Simulation summary

Task: estimate the PET-OMat-S (machine-learned potential) result for B19′ NiTi (+2.4% shear strain between [100] and [010]).
Answer: strain energy per atom 1.920 meV per atom and shearing stress (τ) 1.857 GPa

Task: estimate the DFT-PBEsol result for wurtzite-derived Mg₂SbN₃ (-2.4% uniaxial strain along [001]).
Answer: strain energy per atom 3.179 meV per atom and uniaxial tensile stress (negative in compression) -2.893 GPa

Task: estimate the OFR2 result for RbTlIn₂Cl₄ [P2/m] (+2.4% biaxial strain in the (010) plane).
Answer: strain energy per atom 1.698 meV per atom and average in-plane stress (σxx + σyy)/2 (tensile > 0) 0.634 GPa

Task: estimate the SevenNet-0 (machine-learned potential) result for Ba₃Lu₄O₉ [R32] (-2% biaxial strain in the (0001) plane).
Answer: strain energy per atom 10.76 meV per atom and average in-plane stress (σxx + σyy)/2 (tensile > 0) -5.356 GPa

Task: estimate the DFT (r2SCAN) result for zinc-blende CdTe [F-43m] (+2% biaxial strain in the (111) plane).
Answer: strain energy per atom 5.783 meV per atom and average in-plane stress (σxx + σyy)/2 (tensile > 0) 1.385 GPa

Q: What does DFT-PBEsol give for ScNbO4 [C2/m] (+2.4% biaxial strain in the (001) plane)?
A: The strain energy per atom is 16.06 meV per atom and the average in-plane stress (σxx + σyy)/2 (tensile > 0) is 7.491 GPa.

Q: What does SevenNet-0 (machine-learned potential) give for Mg₂HfTiO₆ [R3] (+1.5% uniaxial strain along [0001])?
A: The strain energy per atom is 1.541 meV per atom and the uniaxial tensile stress (negative in compression) is 2.991 GPa.

Q: What does DFT (LDA) give for NaCl-type MgSe (-4.5% uniaxial strain along [111])?
A: The strain energy per atom is 14.18 meV per atom and the uniaxial tensile stress (negative in compression) is -5.026 GPa.

Q: What does PET-MAD-S 1.6 (machine-learned potential) give for ZnHfN₂ [P3m1] (+4.5% uniaxial strain along [0001], other dimensions held)?
A: The strain energy per atom is 27.84 meV per atom and the uniaxial tensile stress (negative in compression) is 16.18 GPa.

Q: What does DFT-PBEsol give for In₂Al₃As₃P₂ [R3m] (-1% biaxial strain in the (0001) plane)?
A: The strain energy per atom is 2.268 meV per atom and the average in-plane stress (σxx + σyy)/2 (tensile > 0) is -1.544 GPa.

Task: estimate the TM result for orthorhombic AgCNS [Pnnm] (-3% biaxial strain in the (001) plane) (remark: doubtful: it relaxed to a cell whose proportions differ from the given one's by over 8%).
Answer: strain energy per atom 4.636 meV per atom and average in-plane stress (σxx + σyy)/2 (tensile > 0) -1.118 GPa

Task: estimate the PET-MAD-S 1.6 (machine-learned potential) result for BaYSe₂F [P4/mmm] (-1% biaxial strain in the (001) plane).
Answer: strain energy per atom 2.617 meV per atom and average in-plane stress (σxx + σyy)/2 (tensile > 0) -1.560 GPa

Q: What does DFT-PBEsol give for B₃N₂P [I4̄m2] (+1.5% uniaxial strain along [100])?
A: The strain energy per atom is 2.882 meV per atom and the uniaxial tensile stress (negative in compression) is 8.251 GPa.

Q: What does DFT (r2SCAN) give for CuPN2 [I-42d] (-2.4% biaxial strain in the (110) plane)?
A: The strain energy per atom is 15.17 meV per atom and the average in-plane stress (σxx + σyy)/2 (tensile > 0) is -10.78 GPa.

Task: estimate the r²SCAN+D4+SOC result for InAl₃P₂Sb₂ [R3m] (+0.5% biaxial strain in the (0001) plane).
Answer: strain energy per atom 0.570 meV per atom and average in-plane stress (σxx + σyy)/2 (tensile > 0) 0.702 GPa

Q: What does GFN1-xTB (tight binding) give for TiS₃ [Cmcm] (-0.75% biaxial strain in the (010) plane) (remark: doubtful: it relaxed to a cell whose proportions differ from the given one's by over 8%)?
A: The strain energy per atom is 0.992 meV per atom and the average in-plane stress (σxx + σyy)/2 (tensile > 0) is -1.323 GPa.